DFT results

Calculations on PmIrSi2 (Cmcm) with DFT (r2SCAN) yield an incompressibility of 137 GPa.
Calculations on BaAg2SiS4 (I222) with DD-RSH-CAM with spin-orbit coupling yield an offset of the lowest direct gap above the band gap calculated with DD-RSH-CAM of 0.30 eV.
Calculations on Bi4SnTe7 (P-3m1) with HSE06+D3 yield a calculated direct band gap of 0.59 eV, a calculated band gap including spin-orbit coupling of 0.10 eV, a ρ of 7.98 g cm⁻³ and an energy relative to competing phases of 0 meV/atom.
Calculations on AuDyGe (P63mc, No. 186) with DFT (r2SCAN) (remark: 4f moments left out) yield a magnetic moment of 0.00 μB per atom.
Calculations on Ti6CSe2 (C2/m) with DFT (r2SCAN) yield an incompressibility of 147 GPa.
Calculations on MnLi2N2 (P-3m1, No. 164) with DFT (r2SCAN) yield an incompressibility of 118 GPa.
Calculations on Au2Sr (Imma, No. 74) with DFT (r2SCAN) yield an E_surf for the lowest-energy termination of the most easily formed face of 0.63 J/m2.
With DFT (r2SCAN), we obtain for InZrCu2 (Fm-3m, No. 225) a calculated energy band gap of 0.00 eV.
Calculations on Pt8MgCa3 (R-3m, No. 166) (elements: metals) with DFT (r2SCAN) yield a minimum site-exchange energy of two unlike atoms of -1.90 eV.
With DFT (r2SCAN), we obtain for CrGaO3 (R-3, No. 148) (start: r²SCAN) an E_g (r2SCAN starting point of G0W0) of 3.15 eV.
Calculations on Ba2MnGe2O7 (P-421m) with r2SCAN+U yield an incompressibility of 78 GPa.
With the study of doping limits (r2SCAN+rVV10, against HSE06's band edges), we obtain for InMgCuTe3 (C2221, No. 20) a p-type doping limit above the VBM of 0.33 eV, an upper limit of the Fermi level under n-type doping, measured down from the CBM of 0.48 eV and a doping limit (lesser of n-type and p-type) of 0.33 eV.
With DFT (r2SCAN), we obtain for BaMg2O3 (Immm) (no spin) a ρ of 4.92 g cm⁻³ and a cohesive energy E_c of 5.19 eV per atom.
With DFT (r2SCAN), we obtain for η-Zn2Mg (10-10) a work function of 3.99 eV.
Calculations on Ga2Mo (P6222, No. 180) with DFT (r2SCAN) yield a V/N of 15.2 Å³ per atom.
With DFT (r2SCAN), we obtain for AcMg4Ga2 (Cmmm) an incompressibility of 50 GPa.